Calculated properties

| formula | space group | method | result |
|---|---|---|---|
| HfP2Se6 | R3 | r²SCAN+rVV10 | m<sub>e</sub>* in the ab plane 1.4 m₀; electron m* (∥ c) 3.5 m₀ |
| BaCaMgBr<sub>6</sub> | P-31c | r²SCAN+rVV10 shifted to the HSE06 gap | zero-frequency electronic refractive index 1.77; clamped-ion dielectric permittivity ε(∞) 3.12; index of refraction n for 589 nm light 1.80; optical anisotropy Δn in the long-wavelength limit 0.012; birefringence (λ = 589 nm) 0.013; Abbe number (ν<sub>d</sub>) 34 |
| RbSrBrCl2 | P4/mbm | r²SCAN+rVV10 | formation energy -2.5 eV/atom |
| La6RhZn2 | P-62m | DFT-r2SCAN | atomic volume 29 Å³/atom |